DFT results

| Formula | Symmetry | Method | Result |
|---|---|---|---|
| CsLiCdTeSe | C222₁ | PET-OMat-S (machine-learned potential) | polycrystalline shear modulus in the Voigt-Reuss-Hill approximation 8.06 GPa; Young's modulus (Voigt–Reuss–Hill average) 20.96 GPa; Γ-point frequency of the computational cell's topmost phonon branch 289.2 1/cm; enthalpy of mixing ΔH_mix from the I4̄m2 end members CsLiCdTe₂ and CsLiCdSe₂ 6.490 meV/atom; Hill-averaged Poisson ratio 0.300; longitudinal sound velocity vl (polycrystalline) 2.461 km s⁻¹ |
| Sc2InF7 | Cmmm | SevenNet-0 (machine-learned potential) | polycrystalline shear modulus in the Voigt-Reuss-Hill approximation 34.21 GPa; Young's modulus (Voigt–Reuss–Hill average) 88.60 GPa; Hill-averaged Poisson ratio 0.295; longitudinal sound velocity vl (polycrystalline) 5.608 km s⁻¹; aggregate shear-wave velocity VS 3.024 km s⁻¹; Debye temperature from elastic constants 407.6 K |
| KLiSe | P4/nmm | PET-OMat-S (machine-learned potential) | polycrystalline shear modulus in the Voigt-Reuss-Hill approximation 15.08 GPa; Young's modulus (Voigt–Reuss–Hill average) 37.26 GPa; C11 46.75 GPa; C12 10.48 GPa; C13 15.57 GPa; C33 35.34 GPa |
| Rh₃CoGa₂ | P2/m | SevenNet-l3i5 (machine-learned potential) | polycrystalline shear modulus in the Voigt-Reuss-Hill approximation 38.61 GPa; Young's modulus (Voigt–Reuss–Hill average) 108.9 GPa; Hill-averaged Poisson ratio 0.411; longitudinal sound velocity vl (polycrystalline) 4.978 km s⁻¹; aggregate shear-wave velocity VS 1.936 km s⁻¹; Debye temperature from elastic constants 273.6 K |
| Sc2N | P63mc | MACE-MPA-0 (machine-learned potential) | polycrystalline shear modulus in the Voigt-Reuss-Hill approximation 56.52 GPa; Young's modulus (Voigt–Reuss–Hill average) 141.3 GPa; C11 207.1 GPa; C12 63.26 GPa; C13 30.44 GPa; C33 190.2 GPa |
| La₂W₄Pb₂SiGeC₂ | I4mm | MACE-MPA-0 (machine-learned potential) | polycrystalline shear modulus in the Voigt-Reuss-Hill approximation 66.84 GPa; Young's modulus (Voigt–Reuss–Hill average) 174.8 GPa; C11 284.1 GPa; C12 152.2 GPa; C13 88.57 GPa; C33 190.6 GPa |
| In₃Ga₂AlAs₆ | C222 | PET-OMAD-S (machine-learned potential) | polycrystalline shear modulus in the Voigt-Reuss-Hill approximation 29.07 GPa; Young's modulus (Voigt–Reuss–Hill average) 74.82 GPa; Hill-averaged Poisson ratio 0.287; Vickers hardness (empirical model) 4.389 GPa; longitudinal sound velocity vl (polycrystalline) 4.315 km s⁻¹; aggregate shear-wave velocity VS 2.358 km s⁻¹ |
| GaNbO₄ | I4̄ | PET-OMAD-S (machine-learned potential) | polycrystalline shear modulus in the Voigt-Reuss-Hill approximation 16.37 GPa; Young's modulus (Voigt–Reuss–Hill average) 46.31 GPa; C11 115.9 GPa; C12 70.72 GPa; C13 83.34 GPa; C33 103.5 GPa |
| MgCdZn2O4 | R3m | SevenNet-l3i5 (machine-learned potential) | polycrystalline shear modulus in the Voigt-Reuss-Hill approximation 32.60 GPa; Young's modulus (Voigt–Reuss–Hill average) 89.42 GPa; C11 168.6 GPa; C12 87.02 GPa; C13 80.81 GPa; C33 214.2 GPa |
| RuNiMgGa | F4̄3m | PET-OMat-S (machine-learned potential) | polycrystalline shear modulus in the Voigt-Reuss-Hill approximation 71.70 GPa; Young's modulus (Voigt–Reuss–Hill average) 185.1 GPa; C11 214.6 GPa; C12 113.7 GPa; C44 90.77 GPa; Hill-averaged Poisson ratio 0.291 |
| CaScCu₂Ga₂ | P3̄m1 | SevenNet-0 (machine-learned potential) | polycrystalline shear modulus in the Voigt-Reuss-Hill approximation 21.26 GPa; Young's modulus (Voigt–Reuss–Hill average) 56.78 GPa; C11 114.3 GPa; C12 64.66 GPa; C13 33.55 GPa; C33 64.02 GPa |
| Zr₂ZnAl | Cmmm | PET-OMAD-S (machine-learned potential) | polycrystalline shear modulus in the Voigt-Reuss-Hill approximation 41.56 GPa; Young's modulus (Voigt–Reuss–Hill average) 109.8 GPa; Hill-averaged Poisson ratio 0.321; longitudinal sound velocity vl (polycrystalline) 5.022 km s⁻¹; aggregate shear-wave velocity VS 2.581 km s⁻¹; Debye temperature from elastic constants 326.6 K |